Calculated properties

Calculations on one F atom replacing one O atom in a-InGaZnO₄ at a reduced density of 4.75 g/cm³ (charge state +1, fluoride ion, bond lengths F–Ga 2.04 Å and F–In 2.18 Å) with DFT-r2SCAN (remark: a learned potential made the glass) yield a harmonic frequency of the defect's highest localized mode with the host clamped of 363 cm^-1 and a Bader charge of that F of -0.80 e.